Simulation summary

compound; space group; system; method; bulk modulus [GPa]
AlAu2CuTe4; P1; -; PET-OMat-S (machine-learned potential); 52
ordered Sc2SnTe0.25Se0.75; R-3m; -; PBEsol; 72
ordered Mg0.5Hg0.25Cd0.25Te; P3m1; -; PBEsol; 39
Sn4GaS8; F-43m; -; r2SCAN; 48
Co3IrP4Ti4; P-43m; -; PET-OMat-S (machine-learned potential); 181
Pt2NiAgAl8; P2/m; -; MACE-MPA-0 (machine-learned potential); 119
FIrSe; P3m1; -; r²SCAN+D3(BJ); 62
MgS3Te3Zn5; P3m1; -; PET-OMAD-S+D3(BJ) (machine-learned potential); 62
BInNbTa; P-3m1; in the TaNbInC lattice; MACE-MPA-0 (machine-learned potential); 177
AuC12F8N5O3; C2; -; rVV10; 7
Al4As2NP; P-4m2; -; PBEsol; 93
Y4As3P; Pm-3m; -; PBEsol; 85